DFT results

tetragonal Li<sub>2</sub>MnAgP<sub>2</sub> in I-42d; DFT-r2SCAN; magnetic moment per atom 0.7 Bohr magnetons per atom
orthorhombic ordered In<sub>0.5</sub>Al<sub>0.5</sub>P in Pna2<sub>1</sub>; r²SCANh; magnetic moment per atom 0.0 Bohr magnetons per atom
orthorhombic UPdGe in Pnma; DFT-r2SCAN; magnetic moment per atom 0.0 Bohr magnetons per atom
tetragonal ThAsS in P4/nmm; DFT-r2SCAN; magnetic moment per atom 0.0 Bohr magnetons per atom